Calculations on Cu5O13Sc5 (P1) with DFT (r2SCAN) yield an elastic stiffness constant C24 of -28.2 GPa, an elastic stiffness constant C25 of 3.3 GPa, an elastic stiffness constant C26 of -4.2 GPa, an elastic stiffness constant C34 of 1.9 GPa, an elastic stiffness constant C35 of 6.7 GPa and an elastic stiffness constant C36 of -9.3 GPa.